Computed values

vacuum-separated HfO2 (101) slab containing 8 cation planes and constructed from the non-centrosymmetric orthorhombic structure (space group Pca2_1), polar axis c, in-plane lattice relaxed, with areas as cut, with 1 × (OH⁻ added on the positive face and H⁺ added on the negative face) per 36 Å² cell | r²SCAN+rVV10 (remark: not checked against measurements) | mean bond length in cation layer 1 (counted from the polarization's positive face) 2.061 Å | mean bond length in cation layer 2 (counted from the polarization's positive face) 2.155 Å | mean bond length in cation layer 3 (counted from the polarization's positive face) 2.136 Å | mean bond length in cation layer 4 (counted from the polarization's positive face) 2.126 Å | mean bond length in cation layer 5 (counted from the polarization's positive face) 2.126 Å | mean bond length in cation layer 6 (counted from the polarization's positive face) 2.124 Å